Bi3SbO7 in P-1, Sb on Bi's site, site 2i at 0.26 0.5 0.88 by r2SCAN with HSE06 band edges (remark: further charges may be stable) => no-phonon line energy for electron trapping by the defect in charge state +2 2.03 eV, relaxation energy for electron capture in charge state +2 1.41 eV, avg. phonon energy (e⁻ capture at q = +2) 45 meV, classical CC-diagram barrier to nonradiative electron trapping by a defect of charge +2 0.07 eV